Simulation summary

Calculations on the band of the Ge-Si stretch of SiH2 bonded to C and Ge (one mode per cell) at the reacting site after the step SiH3CH3(g) → SiH2CH3* + H* (at two bonded surface atoms (bare Ge and bare Ge)) on H-terminated Ge(110) (apart from the reaction site) (simulation cell of 1.4 nm²) with r2SCAN+rVV10 (remark: not checked against measurements; this method's intensities are noisy on Si and Ge, and weak ones by twofold or more; the product may have lower forms) yield an infrared intensity (per cell, field normal to the surface) of 0.0 km/mol.
With CCSD(T)//ωB97X-D3(BJ), we obtain for the gas-phase dissociative ionization e⁻ + SeCl(OEt) → Se(OEt)⁺ + Cl + 2 e⁻ (remark: not checked against measurements) a thermochemical threshold energy at 0 K of 11.21 eV.